First-principles data

Crystal	Space group	System	Method	Result
Hf2Ta3C5	Immm	neutral Ta-site vacancy (site 2 of 2), 30-site supercell	DFT (PBEsol)	density of states within about 0.4 eV of the Fermi level 0.217 states/eV per atom
B6P5N	P31m	-	DFT (PBE)	density 3.033 g/cm³; mean distance to the nearest neighbour 1.804 Å; lattice constant a 5.365 Å; lattice constant c 5.134 Å; mean distance from B to its nearest neighbour 1.728 Å
Tl3AsSe2S	Cm	-	MACE-MPA-0 (machine-learned potential)	bulk modulus 10 GPa
WNbSe2Te2	P3m1	-	PBE+D3(BJ)	lattice constant a 3.451 Å; lattice constant c 13.20 Å
Pt2Al3	P-3m1	(0001) facet, 15.7 Å thick	DFT (PBEsol)	work function 4.27 eV
AuSn2	Fm-3m	(111) surface, 15.4 Å film	DFT (PBEsol)	surface energy 0.50 J/m²
SnGeSe2	Pmc21	sheet, 1 layer	HSE06@PBE	calculated smallest direct gap 1.665 eV
AlN	Fm-3m	(110) surface, 7.2 Å film	DFT (PBE)	surface energy 3.36 J/m²